Computed values

Calculations on MoSi2C3 in Imm2, orthorhombic with PET-OMat-S (machine-learned potential) yield a bulk modulus K of 198 GPa.